{"formula": "amorphous InGaZnO4 of low density (5.24 g/cm³)", "case": "In atom (neighbours O at 2.05, 2.07, 2.08, 2.10 and 2.30 Å; nearest metal In at 3.39 Å; 5.14 Å from the defect) at an O vacancy (charge +1; the missing O was bonded to 2 In and 1 Ga; nearest metals In at 1.9 Å, In at 2.0 Å, Ga at 2.1 Å, Ga at 2.9 Å and In at 3.5 Å)", "xc": "LAK on r2SCAN geometries", "remark": "not checked against measurements; a learned potential made the glass; the isotropic part lacks core polarization; this form is never the stable one in HSE06", "Fermi contact term for ¹¹⁵In [MHz]": 64.0, "smallest-magnitude principal value of the ¹¹⁵In hyperfine tensor [MHz]": 60.1, "second-strongest principal hyperfine coupling to the indium-115 nucleus [MHz]": 60.6, "¹¹⁵In HFCC (largest-magnitude principal component) [MHz]": 71.3}
{"formula": "cubic In2O3", "case": "As_O, charge +1, As relaxed off the site, no free-carrier scattering, 1e20 defects/cm³", "xc": "r2SCAN + T-matrix and Boltzmann transport", "remark": "this method missed its lab check on dopants that give free carriers; the defect's scattering is probably a little low", "mean phonon-defect scattering rate τ⁻¹ at a frequency of 0.5 THz [ns⁻¹]": 0.15, "mean phonon-defect scattering rate τ⁻¹ at a frequency of 1 THz [ns⁻¹]": 2.9, "mean phonon-defect scattering rate τ⁻¹ at a frequency of 1.5 THz [ns⁻¹]": 25, "mean phonon-defect scattering rate τ⁻¹ at a frequency of 2 THz [ns⁻¹]": 130, "mean phonon-defect scattering rate τ⁻¹ at a frequency of 3 THz [ns⁻¹]": 120, "mean phonon-defect scattering rate τ⁻¹ at a frequency of 4 THz [ns⁻¹]": 110}
{"formula": "α-GeTe", "sg": "R3m", "case": "interstitial N", "xc": "r2SCAN+rVV10 with HSE06 band edges + a hydrogenic model with r2SCAN's band mass", "remark": "a lower state may be missing; spin-orbit coupling matters here, and is left out; this method missed its lab check", "acceptor ionization energy (−/0) [eV]": 0.00, "transition level ε(−/0) measured down from the CBM [eV]": 0.72}
{"formula": "buckled-dimer p(2×2) phase of the clean (100) face of germanium", "case": "reaction GeCl4 → GeCl3* + Cl*, 1.28 nm² cell, gas at 10 Pa", "xc": "transition-state theory on r2SCAN+rVV10", "remark": "this method missed its lab check on sticking probabilities; a lower path may exist", "log10 of the site-normalized net reaction rate in s⁻¹ at 150 °C, with competing channels neglected": 2.5, "log10 of the site-normalized net reaction rate in s⁻¹ at 250 °C, with competing channels neglected": 2.1, "log10 of the site-normalized net reaction rate in s⁻¹ at 350 °C, with competing channels neglected": 1.9, "log10 of the site-normalized net reaction rate in s⁻¹ at 450 °C, with competing channels neglected": 1.7}
{"formula": "non-crystalline SiO2 with 4.1 surface OH groups per square nanometer", "case": "reaction O-[C2H6ClSi]* + MoO2Cl2 → O-MoOCl2(O[C2H6ClSi])* at a full inhibitor layer of dichlorodimethylsilane (bound by SiMe2Cl2 + H* → SiC2H6Cl* + HCl; 2.8 per nm²), less one molecule per cell,, 1.45 nm² cell", "xc": "r2SCAN+rVV10", "remark": "an unconfirmed saddle; one patch of a glass that a learned potential made; the slab has a lower form", "Bader partial charge on the reacting Si atom in the transition-state structure [e]": 3.04, "Bader partial charge on the reacting Mo atom in the transition-state structure [e]": 2.55}
{"formula": "gaseous AgCl(N2)", "case": "name: chloro(dinitrogen)silver", "xc": "ωB97M-V//ωB97X-D3(BJ)", "remark": "not checked against measurements", "VIE [eV]": 9.77, "adiabatic ionization potential [eV]": 9.68, "adiabatic EA (anion relaxes to weakly associated fragments) [eV]": 1.03, "vertical electron detachment energy of the weakly bound anionic fragment complex [eV]": 1.56}
{"formula": "gaseous GeClI3", "case": "name: chlorotriiodogermane", "xc": "r2SCAN-D4//ωB97X-D3(BJ)", "remark": "this method's mean absolute error is over its lab check's limit", "VIE [eV]": 9.07}
{"formula": "TiN(001)/a-Al2O3/TiN(001) MIM structure", "case": "model's 2 O atoms bonded to two Al in the amorphous Al2O3 in a stack", "xc": "PBEsol on r2SCAN geometries", "remark": "atoms' shifts narrowly missed their lab check; one small model of the interface; the stack has a lower, rebuilt form; the shift's zero is unsure by a few tenths of an eV", "average initial-state O 1s chemical shift referenced to the mean peak position in amorphous Al2O3 between 3 and 5.5 Å from the metal [eV]": -0.85, "minimum initial-state O 1s core-level shift relative to the mean line in amorphous Al2O3 3 to 5.5 Å from the metal [eV]": -0.97, "maximum O 1s initial-state CLS with respect to the average line position 3–5.5 Å from the metal in a-Al2O3 [eV]": -0.73}
{"formula": "gas-phase reaction SiBr(NMe2)3 → Si(NMe2)3 + Br", "xc": "PBE0-D3(BJ)", "length of the Si-Br bond to the dissociating ligand before dissociation [Å]": 2.273, "total Wiberg-Mayer bond order to the leaving ligand": 0.77, "relaxed force constant of the cleaved bond, before cleavage [N/m]": 163, "net Bader charge on the leaving group in the reactant [e]": -0.75, "vertical electronic dissociation energy (unrelaxed fragments) [kJ/mol]": 440}
{"formula": "a 6-atom Au cluster on bare wurtzite ZnO(10-10)", "case": "lowest heaped or upright form", "xc": "r2SCAN+rVV10", "minimum intra-cluster Au-Au bond length [Å]": 2.60, "shortest distance to a surface O atom [Å]": 2.25, "net Bader charge of the cluster [e]": -0.06, "total Hirshfeld spin moment of the cluster [μB]": 0.0, "cluster–support adhesion energy, E_adh (gas-phase cluster fixed in the adsorbed geometry as reference, positive for binding) [eV]": 4.53}
{"formula": "neutral Fe atom interacting with a neutral Re atom in vacuum", "case": "lowest electronic state found, relative to the separate atoms", "xc": "scalar-relativistic ωB97M-V", "remark": "not checked against measurements", "pair potential V(r) at r = 0.3 Å [eV]": 10658.4, "pair potential V(r) at r = 0.35 Å [eV]": 7057.6, "pair potential V(r) at r = 0.4 Å [eV]": 4768.8, "pair potential V(r) at r = 0.45 Å [eV]": 3321.1, "pair potential V(r) at r = 0.5 Å [eV]": 2379.0, "pair potential V(r) at r = 0.6 Å [eV]": 1281.6}
{"formula": "Al2Cu", "sg": "I4/mcm", "case": "P_Cu", "xc": "r2SCAN meta-GGA", "remark": "not checked against measurements", "defect formation energy relative to the lowest-energy P site at the Cu-rich limit where a native defect becomes spontaneous [eV]": 1.00, "defect formation energy relative to the lowest-energy P site at the Al-rich limit where a native defect becomes spontaneous [eV]": 0.00, "formation energy relative to the most stable P site, at the midpoint of the chemical potential range [eV]": 0.33}